Ni3Cu5 in P2/m, #10, (010) plane strained biaxially by +1.5% / EAM (force field) / average volume per atom 11.9 Å³ per atom
Co5Pd3Si2Ge2 in Pmm2, at 3 GPa / CHGNet 0.3.0 (machine-learned potential) (remark: doubtful: it relaxed to a cell whose proportions differ from the given one's by over 8%) / average volume per atom 12.6 Å³ per atom